r2SCAN+rVV10 run on 16H polytype of CdI₂ (P6₃mc, hexagonal), 2D slab, 1 layer finished: electron affinity χ = 3.76 eV
DFT (r2SCAN) run on Pt₂AgTe₃ (P-3m1, trigonal), (0001) surface plane, 5.2 Å film finished: electron affinity χ = 4.23 eV
DFT (r2SCAN) run on MgZrO₃ (R-3, rhombohedral), (10-11) surface plane, 8.8 Å film finished: electron affinity χ = 2.37 eV
DFT-LDA run on LaI₃ (Cmcm, orthorhombic), 2D slab, 2 layers finished: electron affinity χ = 4.32 eV
r2SCAN+rVV10 run on V₂Cr₂GaSe₈ (Imm2, orthorhombic), (110) surface plane, 10.1 Å film finished: electron affinity χ = 5.08 eV
hybrid DFT (HSE06) run on wurtzite-stannite Cu₂CdGeSe₄, (110) surface plane, 10.4 Å film finished: electron affinity χ = 3.74 eV
DFT (PBEsol) run on SrSn₂Te₃ (C2/m, monoclinic), (010) surface plane, 20.5 Å film finished: electron affinity χ = 4.75 eV
vdW-DF3-opt2 run on HgZn2Te3 (Imm2), (010) surface, 19.7 Å film finished: electron affinity χ = 4.44 eV
r2SCAN+D3(BJ)+SOC run on Cs₂SCl₄Br₂ (I4/mmm, tetragonal), (101) surface plane, 11.9 Å film finished: electron affinity χ = 4.12 eV
HSEsol run on YI₃, 2D slab finished: electron affinity χ = 3.23 eV
HSEsol+SOC run on Cs₂GeF₂Cl₄ (I4/mmm, tetragonal), (100) surface plane, 10.5 Å film finished: electron affinity χ = 3.02 eV
SG4 run on Y₂AuP₂O (C2/m, monoclinic), (110) surface plane, 7.7 Å film finished: electron affinity χ = 3.10 eV